[r²SCAN+rVV10//rev-vdW-DF2] Ti(CH3)I3 on the γ-TiAl(110) surface terminated by Al (remark: the same calculation in rev-vdW-DF2 missed its lab check; the slab's lower magnetic state isn't used): energy of formation from Ti(s), CH4(g), HI(g) and H2(g) = -5.45 eV
[rev-vdW-DF2] MoO((CH3)3CN)(ads) on Mo(321) (remark: this method missed its lab check): formation energy E_f with respect to solid molybdenum and gaseous CH4, NH3, H2O and H2 = -0.70 eV
[rev-vdW-DF2] cyclo-CCCH2CH2CH(O)CCHCH2 adsorbed on Ir(211) (remark: this method missed its lab check): formation energy relative to H2O(g), CH4(g) and H2(g) = 6.81 eV
[hybrid DFT (HSE06)] an interstitial O2 molecule in amorphous In-Ga-Zn oxide (In:Ga:Zn = 3:1:2), at a site beside a void where it rests at charge 0 as a triplet O2 molecule, with O bonded to no metal, and O bonded to no metal, Fermi level at the conduction band minimum, against O2 gas (remark: a learned potential made the glass; not checked against measurements, and a related check on crystals missed; without dispersion; one site in one model): formation energy in charge state 0 = 0.17 eV, formation energy in charge state -1 = 0.26 eV
[rev-vdW-DF2] SiBr3 on Si-terminated h-MoSi2(10-11) (remark: this method missed its lab check; the surface itself rearranges): formation energy relative to HBr(g), SiH4(g) and H2(g) = -3.18 eV
[rev-vdW-DF2] CCHCHCO/Rh(211) (remark: this method missed its lab check): formation energy relative to CH4(g), H2O(g) and H2(g) = 3.97 eV
[r²SCAN+rVV10//rev-vdW-DF2] Cp adsorbed on Ru(10-15) (remark: the same calculation in rev-vdW-DF2 missed its lab check): E_f (vs. CH4(g), H2(g)) = 3.78 eV
[rev-vdW-DF2] CH3CH(CH3)N on the mixed nickel/silicon-terminated NiSi (111) surface (remark: this method missed its lab check): formation energy relative to CH4(g), NH3(g) and H2(g) = 1.06 eV
[RPBE//rev-vdW-DF2] SiBr2N(CH3)2 adsorbed on Sc/Si-terminated ScSi(010) (axes c < a < b) (remark: the same calculation in rev-vdW-DF2 missed its lab check; some starts fell apart, so it may be short-lived): formation energy against CH4(g), NH3(g), SiH4(g), HBr(g) and H2(g) = -0.29 eV
[hybrid DFT (HSE06)] interstitial O in amorphous In-Zn oxide (In:Zn = 2:1), at a site where it rests at charge 0 as a peroxide ion, with O bonded to Zn at 2.02 Å, In at 2.31 Å, and O bonded to In at 2.12 Å, Zn at 2.15 Å, Zn at 2.16 Å, Fermi level at the conduction band minimum, against ½O2 (remark: a learned potential made the glass; not checked against measurements, and a related check on crystals missed; a single hole may be bound too weakly; one site in one model; a lower form of another sort isn't counted): formation energy in charge state -1 = 0.90 eV
[hybrid DFT (HSE06)] H_i near the SiO2/Si0.75Ge0.25(001) interface, Si0.75Ge0.25 strained to Si, 5.4 Å into the amorphous SiO2 from interface 1, bonded to 1 O at charge +1, bonded to 1 Si at charge -1, Fermi level at the VBM of Si0.75Ge0.25, against H2 molecules (remark: one site in one model; not checked against measurements): defect formation energy in charge state +1 = 1.46 eV, defect formation energy in charge state 0 = 2.29 eV
[hybrid DFT (HSE06)] F interstitial defect in amorphous In2O3, fluoride site in the -1 state, F bound to 2 In (2.12, 2.14 Å), E_F at the CB edge, ref. ½F2 (remark: a learned potential made the glass; not checked against measurements; one site in one model; includes a lasting rearrangement of the glass): formation energy in charge state -1 = -2.54 eV